DFT results

c-BN, phosphorus dopant on a nitrogen site, charge state q = 0
functional: HSE06 hybrid DFT
shortest P–B distance around P (×4): 1.76 angstrom
radial force constant k_r between P and each of its 4 nearest B neighbours: 26.2 eV/Å²